Task: estimate the r2SCAN result for Sr4ZnO5 in I4/mmm.
Answer: atomic volume 15.9 Å³ per atom

Task: estimate the r2SCAN result for cadmium tin arsenide (CdSnAs2) in P-4m2 (under biaxial strain of -1.2% in the (001) plane) (remark: doubtful: two programs disagree under PBEsol).
Answer: strain-induced change in total energy 2.000 meV per atom and average in-plane stress (σxx + σyy)/2 (tensile > 0) -0.902 GPa